Computed values

Formula & Space group & System & Method & Remark & Result \\
\hline
monoclinic HfO2 & P21/c, #14 & Li_Hf, total spin moment of 1 μB in the 0 charge state and 0 μB in the -1 charge state & DFT (r2SCAN) & - & ΔQ in the one-dimensional configuration coordinate diagram (0/-1) 3.32 amu^½ Å; ΔR_max between charge states 0 and -1 0.26 Å \\
low quartz (SiO2) & - & C_Si, total spin moment of 1 μB in the -1 charge state and 0 μB in the -2 charge state & hybrid DFT (HSE06) & it has rearranged away from the named sites; one charge is never the lowest (negative U); the same atoms are lower as another defect & ΔQ in the one-dimensional configuration coordinate diagram (-1/-2) 3.85 amu^½ Å; ΔR_max between charge states -1 and -2 0.42 Å \\
β-Si3N4 & P63/m & Pt on Si's site, net spin 1 μB at charge +1 and 0 μB at charge 0 & DFT (r2SCAN) & - & ΔQ in the one-dimensional configuration coordinate diagram (+1/0) 1.50 amu^½ Å; ΔR_max between charge states +1 and 0 0.08 Å \\
3C-SiC & - & V_Si, spin-polarized, total moment 0 μB at charge state 0 and 1 μB at charge state -1, not the lowest-energy structure but a metastable one at charge state -1 & hybrid DFT (HSE06) & the spin is unsure; may be a broken-symmetry spin state & ΔQ in the one-dimensional configuration coordinate diagram (0/-1) 0.72 amu^½ Å; ΔR_max between charge states 0 and -1 0.06 Å \\
wurtzite GaN & - & Ir_Ga, total spin moment of 0 μB in the +2 charge state and 1 μB in the +1 charge state & DFT (r2SCAN) & - & ΔQ in the one-dimensional configuration coordinate diagram (+2/+1) 1.63 amu^½ Å; ΔR_max between charge states +2 and +1 0.13 Å \\
alpha-Al2O3 & R-3c, #167 & Rh_Al, total spin moment of 2 μB in the +2 charge state and 1 μB in the +1 charge state & HISS & - & ΔQ in the one-dimensional configuration coordinate diagram (+2/+1) 1.09 amu^½ Å; ΔR_max between charge states +2 and +1 0.13 Å \\
ordered Hf0.5Zr0.5O2 & Pc, #7 & Mn_Hf, total spin moment of 4 μB in the -1 charge state and 5 μB in the -2 charge state & HISS & - & ΔQ in the one-dimensional configuration coordinate diagram (-1/-2) 2.84 amu^½ Å; ΔR_max between charge states -1 and -2 0.22 Å \\
monoclinic ZrO2 & P21/c & Te on O's site, on the O site with 3 Zr neighbours at a mean 2.09 Å, net spin 0 μB at charge +8 and 1 μB at charge +7 & DFT (r2SCAN) & it has rearranged away from the named sites; one charge is never the lowest (negative U); an unsure charge correction & ΔQ in the one-dimensional configuration coordinate diagram (+8/+7) 7.03 amu^½ Å; ΔR_max between charge states +8 and +7 0.82 Å \\
hexagonal La2O3 & - & V_O, O site, CN = 4 (La), d_avg = 2.39 Å, M = 0 μB (q = +2), 1 μB (q = +1), metastable at q = +1 & hybrid DFT (HSE06) & - & ΔQ in the one-dimensional configuration coordinate diagram (+2/+1) 3.74 amu^½ Å; ΔR_max between charge states +2 and +1 0.21 Å \\
diamond cubic Si & Fd-3m, #227 & Se_Si, total spin moment of 1 μB in the +1 charge state and 0 μB in the 0 charge state & DFT (r2SCAN) & - & ΔQ in the one-dimensional configuration coordinate diagram (+1/0) 0.32 amu^½ Å; ΔR_max between charge states +1 and 0 0.02 Å \\
c-BAs & - & V_B, total spin moment of 1 μB in the -2 charge state and 0 μB in the -3 charge state & DFT (r2SCAN) & - & ΔQ in the one-dimensional configuration coordinate diagram (-2/-3) 1.20 amu^½ Å; ΔR_max between charge states -2 and -3 0.05 Å \\
oxygen vacancy near the GeO2/Ge(001) interface & - & a-GeO2 side, 4.9 Å from interface 2, site with 2 Ge nearest neighbors & hybrid DFT (HSE06) & one site in one model; a metastable level; this method missed its lab check; includes rebonding & ΔQ = (Σ m_i ΔR_i²)^½ between charge states -1 and -2 16.8 amu^½ Å \\